Cd4OS3 (I-42m, tetragonal) | r²SCAN | D_calc: 5.13 g/cm³ | energy above the lowest-energy combination of other phases: 51 meV atom⁻¹ | cohesive energy E_c: 2.87 eV per atom
C(100) [Fd-3m]/BaSe(100) [Fm-3m] interface | r2SCAN+rVV10 | work of separation per unit area: 0.726 J/m2 | closest atomic contact across the interface: 1.92 Å